Calculated properties

compound  space group  method  mean distance from the Se site to its 2 nearest neighbours [Å]
CSeTe₃  Cm, No. 8  rev-vdW-DF2  2.809